First-principles data

tetragonal Cs2SrSnTe4 (I-42m, No. 121) by GGA-PBEsol (remark: doubtful) → static permittivity 9.5
bridgmanite (magnesium metasilicate) (Pnma, No. 62) by r²SCAN → static permittivity 16.4; vs measured: MgSiO3 (phase not stated): static permittivity = 6 (ceramic, at 1 MHz)
tetragonal AgPN2 (I-42d, No. 122), at 16 GPa by GGA-PBEsol → static permittivity 10.7
rhombohedral lithium hydride (R3m, No. 160), -4.5% biaxial strain in the (0001) plane, other dimensions held by GGA-PBEsol → static permittivity 11.5; vs measured: unstrained LiH (Fm-3m): static permittivity = 12.9 (298 K, lithium-7 isotope)
rhombohedral RbBaSrO6I (R3, No. 146) by GGA-PBEsol → static permittivity 9.9
tetragonal Rb2MgCl4 (I4/mmm, No. 139) by r²SCAN → static permittivity 6.7
rhombohedral RbInO2 (R-3m, No. 166) by GGA-PBEsol → static permittivity 11.5
orthorhombic lanthanum oxide (Pnma, No. 62) by r²SCAN → static permittivity 38.4; vs measured: La2O3 (phase not stated): static permittivity = 30 (gate dielectric material)
rhombohedral Rb2ScInBr6 (R-3, No. 148) by r²SCAN → static permittivity 12.9
monoclinic KNaMg2Sn4O10F2 (C2/m, No. 12) by GGA-PBEsol → static permittivity 9.0
LaHfNbO6 (P-31c), +1% biaxial strain in the (0001) plane, other dimensions held by GGA-PBEsol → static permittivity 34.3
BeZn3Te4 (R3m) by GGA-PBEsol → static permittivity 10.7
LuSbO4 (C2/m) by r²SCAN → static permittivity 9.6
tetragonal SrGeP2 (I-42d, No. 122) by GGA-PBEsol (remark: doubtful) → static permittivity 19.6
rhombohedral zinc hexafluorostannate (R-3, No. 148), -1.5% biaxial strain in the (0001) plane by GGA-PBEsol → static permittivity 6.4
trigonal InSiS3 (P-31m, No. 162) by DFT-LDA → static permittivity 13.0
rhombohedral potassium lanthanum sulfide (R-3m, No. 166), -1.5% uniaxial strain along [1-100] by GGA-PBEsol → static permittivity 12.5
Sc2AlGaN4 (C2/m) by GGA-PBEsol → static permittivity 37.1
tetragonal Zr2SiGeO8 (I-4m2, No. 119) by r2SCAN+D3(BJ)-ATM → static permittivity 13.7
tetragonal LiBiOSe (P4/nmm, No. 129), -2.25% biaxial strain in the (001) plane by GGA-PBEsol → static permittivity 39.3
tetragonal ScSi2TaO8 (I-4m2, No. 119) by GGA-PBEsol → static permittivity 13.7
Hf2ZrTiO8 (Cmm2), -1.2% biaxial strain in the (001) plane by GGA-PBEsol → static permittivity 58.6
K2HgSiSe4 (I-42m), +1.2% uniaxial strain along [001] by GGA-PBEsol → static permittivity 11.3
trigonal RbPdO6Br (P312, No. 149), on the lattice of CsPdO6Br by DFT-LDA → static permittivity 9.2
tetragonal Li4SrN2 (I41/amd, No. 141) by GGA-PBEsol (remark: doubtful) → static permittivity 12.8
orthorhombic Ra3SrTe4 (Cmmm, No. 65) by r²SCAN → static permittivity 11.7
monoclinic Cs2KAc3Te6 (C2/m, No. 12) by r2SCAN+D3(BJ) → static permittivity 11.0
hexagonal rubidium hydride (P63/mmc, No. 194) by AM05 → static permittivity 8.1
AlSnO3 (P-31m) by r²SCAN → static permittivity 9.4
monoclinic SbNO (Cc, No. 9) by GGA-PBEsol → static permittivity 8.1
monoclinic K2CaCl4 (C2/m, No. 12), +1% biaxial strain in the (010) plane by GGA-PBEsol → static permittivity 6.6
orthorhombic Rb2K2SeS (Pmn21, No. 31), -0.5% biaxial strain in the (010) plane by r²SCAN → static permittivity 7.9